DFT results

Calculations on ZrTe₅ (space group Cmcm, #63) (scheme: MBD-FI, parts: layers) with the tool for HSE06 with many-body dispersion yield an exfoliation energy (HSE06, no vdW correction) of -0.60 meV Å⁻².